DFT results

According to r2SCAN, SnSi11 [P-4m2] (+3% biaxial strain in the (001) plane, other dimensions held) has a min. optical phonon freq. at Γ (imag. as negative) of 74.85 cm^-1.